HSE06+D3 run on orthorhombic RbAgHgTe2 (No. 62) finished: computed band gap Eg = 0.70 eV